Simulation summary

When the (001) surface of Cr (space group Pm-3n) (6.2 Å film) is calculated with vdW-DF3-opt2, the density of states N(E) averaged over approximately EF ± 0.2 eV is 1.192 states/eV per atom.